First-principles data

[HSE06+SOC] monoclinic AgAsO3 in C2/m, CB electrons: Seebeck coefficient S at T = 900 K and doping concentration 1e+18 cm⁻³ = -487 uV/K, Seebeck coefficient S at T = 900 K and doping concentration 1e+19 cm⁻³ = -291 uV/K, Seebeck coefficient S at T = 900 K and doping concentration 1e+20 cm⁻³ = -121 uV/K
[r2SCAN+rVV10] tetragonal cesium tetrachloroplatinate in P4/mmm (remark: without LO-TO splitting): highest-frequency Γ mode without LO–TO splitting = 324 1/cm
[r2SCAN+rVV10 and r2SCAN] Cd3ZnSe4 in P-43m: frequency of the most intense Raman mode = 51 1/cm, percentage share of the strongest Raman line in the spectrum's area = 74, scattering efficiency of the most intense Raman band = 510 ×10⁻⁹ per cm per sr, total Raman scattering efficiency = 680 ×10⁻⁹ per cm per sr, Tr(ε∞)/3 = 6.53
[HSE06+SOC] monoclinic AsS2 in P21, hole-type charge carriers: Seebeck coefficient S at T = 900 K and doping concentration 1e+18 cm⁻³ = 676 uV/K, Seebeck coefficient S at T = 900 K and doping concentration 1e+19 cm⁻³ = 478 uV/K, Seebeck coefficient S at T = 900 K and doping concentration 1e+20 cm⁻³ = 283 uV/K, Seebeck coefficient S at T = 900 K and doping concentration 1e+21 cm⁻³ = 110 uV/K